Computed values

Experimentally, GeTe (R3m) has a bulk modulus of 49.9 GPa.
Q: What does DFT-PBEsol give for α-GeTe in R3m?
A: The bulk modulus B_0 is 45 GPa.

Q: What does SevenNet-l3i5 (machine-learned potential) give for tetragonal WCu4Al3 in I4/mmm?
A: The elastic constant C44 is 75.99 GPa, the Poisson's ratio (Voigt–Reuss–Hill average) is 0.361, the isotropic aggregate V_P is 5.178 km s⁻¹, the aggregate shear-wave velocity V_S is 2.413 km s⁻¹ and the elastic Debye temperature θ_D is 340.9 K.

Q: What does DFT-HSE06 give for Ba2Cu3 in R-3m?
A: The formation energy from the elements is 0.0 eV/atom.

Task: estimate the vdW-DF3-opt1 result for tetragonal CdCo2P2 in I4/mmm (remark: without LO-TO splitting).
Answer: highest Γ-point phonon frequency 463 cm⁻¹

Q: What does DD-PBE0 give for rhombohedral Y2Sc3In2N7 in R3m (-4.5% (0001) biaxial strain, out-of-plane dimension fixed)?
A: The theoretical bandgap energy is 1.1 eV.

Experimentally, unstrained ZnSnAs2 (I-42d) has a band gap of 0.7 eV.
Q: What does GW (G0W0@HSE06) give for chalcopyrite ZnSnAs2 in I-42d (-2.4% uniaxial strain along [001])?
A: The theoretical bandgap energy is 0.7 eV.

Q: What does AM05 give for SrRu3Ga2 in P6/mmm?
A: The theoretical bandgap energy is 0.0 eV.

Q: What does rVV10 give for monoclinic zirconium triselenide (ZrSe3) in P21/m?
A: The formation energy from the elements is -1.0 eV/atom.

Task: estimate the r2SCAN+D3(BJ)-ATM result for tetragonal YSbO4 in I41/amd (remark: without LO-TO splitting).
Answer: highest Γ-point phonon frequency 829 cm⁻¹

Q: What does GLLB-SC give for rhombohedral ScBiS3 in R3c?
A: The hole effective mass (harmonic mean over directions) is 1.062 m_e.

Task: estimate the GW (G0W0@r2SCAN) result for tetragonal YZr2NbO8 in I-4 (fixed LaZr2NbO8 cell).
Answer: theoretical direct gap E_g,dir 5.250 eV

Q: What does DFT-r2SCAN give for orthorhombic Ta2TiMo9 in Immm?
A: The Ta–neighbour distance averaged over the 14 closest atoms is 2.933 Å.